formula & symmetry & theory & result & measured \\
\hline
Be3Zn2MgTe6 & Pna21 & HSE06 & calculated minimum direct band gap 2.91 eV & - \\
ScNaSe2 & R-3m & HSE06 & calculated minimum direct band gap 3.05 eV; calculated fundamental gap including spin–orbit effects 2.05 eV & - \\
SrBaSiO4 & Pnma & HSE06 & calculated minimum direct band gap 5.05 eV; calculated fundamental gap including spin–orbit effects 5.04 eV; ρ_calc 4.31 g/cm³; decomposition energy ΔEd (compound minus competing phases) 42 meV atom⁻¹ & - \\
SnHfSe4 & Pmc21 & HSE06 & calculated minimum direct band gap 0.92 eV & - \\
CsIrS2O8 & C2/m & HSE06 & calculated minimum direct band gap 3.74 eV; ρ_calc 4.64 g/cm³ & - \\
CdSn2O2(PO4)2 & P21/c & HSE06 & calculated minimum direct band gap 4.41 eV; calculated fundamental gap including spin–orbit effects 4.40 eV & - \\
Ag2BaTe2 & Pnma & HSE06+D3 & calculated minimum direct band gap 1.57 eV; calculated fundamental gap including spin–orbit effects 1.37 eV; ρ_calc 7.14 g/cm³; decomposition energy ΔEd (compound minus competing phases) -21 meV atom⁻¹ & - \\
LuAsO3 & Pnma & HSE06 & calculated minimum direct band gap 4.49 eV; calculated fundamental gap including spin–orbit effects 3.95 eV & - \\
AlGeTe & R-3m & HSE06 & calculated minimum direct band gap 1.08 eV; calculated fundamental gap including spin–orbit effects 1.02 eV & - \\
MnGaO3 & Ibca & HSE06 & calculated minimum direct band gap 3.29 eV & - \\
Ca2GeO4 & Pbam & HSE06 & calculated minimum direct band gap 4.75 eV; ρ_calc 4.37 g/cm³; decomposition energy ΔEd (compound minus competing phases) 159 meV atom⁻¹ & Ca2GeO4 (γ, olivine type, Pnma): density 3.53 g/cm³ \\
alpha-La2S3 & - & HSE06 & calculated minimum direct band gap 1.53 eV & La2S3 (γ, Th3P4-defect structure, I-43d): optical gap 2.9 eV \\
MgPbTeO6 & P42nm & r2SCAN+rVV10 & calculated minimum direct band gap 0.99 eV & - \\
HgK2Se & Fm-3m & HSE06 & calculated minimum direct band gap 2.49 eV; calculated fundamental gap including spin–orbit effects 2.25 eV & - \\
In2SrBa2Se6 & C2/m & HSE06 & calculated minimum direct band gap 2.15 eV; calculated fundamental gap including spin–orbit effects 2.03 eV & - \\
defect chalcopyrite Ga2CdS4 & - & HSE06 & calculated minimum direct band gap 3.31 eV & smallest direct gap 3.44 eV (direct, optical absorption) \\
Al2MnCoO6 & R3 & r2SCAN+U & calculated minimum direct band gap 1.62 eV & - \\
Al16Zn8Li16Se37S2 & P1 & HSE06 & calculated minimum direct band gap 3.21 eV; calculated fundamental gap including spin–orbit effects 3.16 eV & - \\
ZrBeI6 & Cm & HSE06 & calculated minimum direct band gap 2.78 eV; calculated fundamental gap including spin–orbit effects 2.43 eV & - \\
ScMg2Sr2LiN4 & P21/m & HSE06 & calculated minimum direct band gap 3.30 eV; calculated fundamental gap including spin–orbit effects 3.12 eV & - \\
CdCu2GeSeS3 & Cm & HSE06 & calculated minimum direct band gap 1.46 eV; calculated fundamental gap including spin–orbit effects 1.44 eV; ρ_calc 4.84 g/cm³; decomposition energy ΔEd (compound minus competing phases) 4 meV atom⁻¹ & - \\
orthorhombic SiS2 & Ibam & HSE06+D3 & calculated minimum direct band gap 4.24 eV; ρ_calc 2.20 g/cm³; decomposition energy ΔEd (compound minus competing phases) 9 meV atom⁻¹ & density 2020 kg/m³, or 2.02 g/cm³ (298 K) \\
Bi3Gd3Ca2TeO13 & C2/m & HSE06 & calculated minimum direct band gap 2.29 eV & - \\
Mg3Y2ONSe3Br & P21/m & HSE06 & calculated minimum direct band gap 2.55 eV & - \\